DFT results

[DFT (PBEsol)] F6GeHg (R-3, no. 148): average electron effective mass = 0.54 m₀
[r2SCAN meta-GGA] barium indate (P21/c, no. 14): average electron effective mass = 0.43 m₀
[HISS] Al3AsIn3P5 (Cm, no. 8) (remark: doubtful): average electron effective mass = 0.31 m₀
[r2SCAN meta-GGA] Ag2HgSiS3Te (Cm): average electron effective mass = 0.17 m₀
[DFT (PBEsol)] ordered CdAl0.5In1.5O4 (R-3m, no. 166): average electron effective mass = 0.19 m₀
[r2SCAN meta-GGA] Ca4SrO5 (I4/m) (remark: doubtful): average electron effective mass = 0.56 m₀
[r2SCAN meta-GGA] HgPb3Te4 (R3m, no. 160): average electron effective mass = 0.13 m₀
[r2SCAN meta-GGA] CaSO2 (Aea2): average electron effective mass = 2.37 m₀
[r²SCAN+D3(BJ)-ATM] barium orthothiophosphate (R-3m, no. 166): average electron effective mass = 0.41 m₀
[AM05] BaCdOPo (P63mc, no. 186): average electron effective mass = 0.10 m₀
[DFT-LDA] LiNaSe (F-43m, no. 216): average electron effective mass = 0.25 m₀
[r2SCAN meta-GGA] Zn3CdSeS2Te (Cm): average electron effective mass = 0.16 m₀
[AK13] BCuS2 (P21, no. 4): average electron effective mass = 0.94 m₀
[TASK] Mg2PbSe4Sn (P2/m, no. 10) (remark: doubtful): average electron effective mass = 0.29 m₀
[LDA (VWN)] YCuOS (P4/nmm): average electron effective mass = 0.31 m₀
[optB86b-vdW] Mg2Zn3Se5 (I-4m2): average electron effective mass = 0.13 m₀